Calculated properties

Task: estimate the GGA-PBEsol result for ordered InP0.2As0.8 (I-4m2) (+1.2% (001) biaxial strain).
Answer: minimum optical phonon frequency ω_min at the Γ point (imaginary modes negative) 43.16 cm⁻¹

Q: What does GGA-PBEsol give for Cu3RhAl4 (Im-3m)?
A: The K0 is 154 GPa.

Task: estimate the HSE result for LaScPt2Zn (F222).
Answer: calculated band gap Eg 0.00 eV

Q: What does GGA-PBEsol give for Sr3FeO (Pm-3m)?
A: The calculated band gap Eg is 0.00 eV.

Task: estimate the GGA-PBEsol result for ordered LaSe1.5S0.5 (Imm2).
Answer: heat of formation -1.71 eV atom⁻¹

Task: estimate the MACE-MPA-0 (machine-learned potential) result for InBiTe2 (R3m).
Answer: minimum optical phonon frequency ω_min at the Γ point (imaginary modes negative) 39.30 cm⁻¹

Q: What does r²SCAN give for BeCd2O3 (Imm2)?
A: The heat of formation is -1.66 eV atom⁻¹.

Task: estimate the vdW-DF2 result for KLa2TaS4O2 (P-1).
Answer: calculated smallest direct gap 1.597 eV

Q: What does r²SCAN give for HfZr2C (Cmmm)?
A: The atomic volume is 18.7 Å³/atom.

Task: estimate the SevenNet-0 (machine-learned potential) result for MoNi5 (Cmmm).
Answer: atomic volume 11.5 Å³/atom

Q: What does PET-MAD-S 1.6 (machine-learned potential) give for K2CdSiTe4 (I-42m)?
A: The stiffness matrix element C44 is 9.27 GPa, the ν_VRH is 0.259, the longitudinal sound speed in the polycrystalline material is 2.768 km s⁻¹, the vt (polycrystal) is 1.579 km s⁻¹ and the Debye temperature ΘD from the average sound velocity is 162.5 K.

Task: estimate the MS-PBEl result for LaZr2Ga2 (I4/mmm).
Answer: heat of formation -0.47 eV atom⁻¹

Q: What does r²SCAN give for NbPtAl (F-43m) (remark: doubtful)?
A: The orientationally averaged effective hole mass (harmonic average) is 0.153 mₑ.

Task: estimate the r²SCAN result for FrFeF6 (R-3m).
Answer: maximum site-projected spin moment 2.412 μ_B

Task: estimate the r²SCAN+rVV10 result for MgMoSe4 (C2/c) (+1.5% (010) biaxial strain).
Answer: minimum optical phonon frequency ω_min at the Γ point (imaginary modes negative) -43.12 cm⁻¹

Task: estimate the MS2 result for Sr2AlNbO6 (Fm-3m).
Answer: atomic volume 11.9 Å³/atom

Q: What does GGA-PBEsol give for TaRhCoCu (F-43m)?
A: The stiffness matrix element C44 is 123.8 GPa and the ν_VRH is 0.408.

Task: estimate the r²SCAN result for Na3TeF (Pm-3m) (uniaxially strained by +2.4% along [111]).
Answer: calculated smallest direct gap 3.195 eV

Task: estimate the r²SCAN+D3(BJ)-ATM result for alpha-cristobalite AlPO4.
Answer: static εr 3.9
Experimentally, AlPO4 (phase not stated) has a static permittivity of 3 (microwave dielectric ceramic).

Task: estimate the HSE result for ZrMo2O8 (Pmn21) (ε = +2% along [010], all other strain components zero).
Answer: calculated smallest direct gap 4.846 eV

Q: What does GGA-PBEsol give for In4Sb3Se (Pmm2)?
A: The atomic volume is 27.0 Å³/atom.

Q: What does GGA-PBEsol give for Ti2CuAl (Amm2) (cell parameters taken from Sc2CuAl)?
A: The calculated band gap Eg is 0.00 eV.

Q: What does GGA-PBEsol give for MgO2 (Pa-3) (-3% (001) biaxial strain) (remark: without LO-TO splitting)?
A: The highest-frequency Γ mode without LO–TO splitting is 926 cm⁻¹.

Q: What does MACE-MPA-0 (machine-learned potential) give for HfNbTa2Ge2 (Cmcm)?
A: The K0 is 177 GPa.

Q: What does r²SCAN give for YAgO2 (C2/m)?
A: The atomic volume is 16.5 Å³/atom.

Task: estimate the r²SCAN result for Fr6H2BrCl3 (Cm) (+1.5% (100) biaxial strain).
Answer: strain energy per atom 0.688 meV/atom and ⟨σ∥⟩ (tension positive) 0.174 GPa

Q: What does r²SCAN+rVV10 give for CoMn3B2 (Fmm2)?
A: The magnetic moment per atom is 1.29 μ_B/atom.

Task: estimate the r²SCAN result for LiCdP (P63mc).
Answer: density ρ 4.407 g/cc, mean nearest-neighbour distance 2.572 Å, cell length a 4.245 Å, length of lattice vector c 7.259 Å and Cd-site bond length averaged over the 10 nearest neighbours 2.888 Å

Q: What does HSE give for CaZrCl6 (Fm-3m)?
A: The calculated band gap Eg is 4.56 eV.

Task: estimate the HSE result for ordered Mg0.25Cd0.75S (P3m1).
Answer: calculated band gap Eg 2.52 eV

Task: estimate the GW (G0W0 from r²SCAN) result for Rb2NaInI3Cl (Pm).
Answer: calculated band gap Eg 4.64 eV

Task: estimate the TASK result for PbHgZn2S4 (R3m).
Answer: orientationally averaged effective hole mass (harmonic average) 0.588 mₑ